Crystal; System; Theory; Remark; Lowest-energy charge state throughout the monolayer WSe₂ gap [e]
an N vacancy with added H near the interface of h-BN on monolayer WSe2; 1.9 Å into the h-BN from interface 1; HISS; "one site in one model; shallow levels aren't counted; includes a wider rearrangement of the stack; its depth differs with its charge"; 0.00
O interstitial near the amorphous HfO₂/monolayer WSe₂ interface; 0.2 Å into the monolayer WSe2 from interface 1, bonded to 1 Hf + 1 Se at charge 0, bonded to 3 Hf at charge -2; HSE06+D3(BJ); "one site in one model; shallow levels aren't counted; the defect moves or rebonds away from this site; its depth differs with its charge"; -2